Calculated properties

Calculations on Sr9La6Al6Tc4O35 in #71 with DFT-r2SCAN yield a max. atomic moment of 1.41 μB, a magnetization of 0.00 T and an energy of the lowest non-ferromagnetic order relative to the ferromagnetic state of -366 meV per magnetic atom.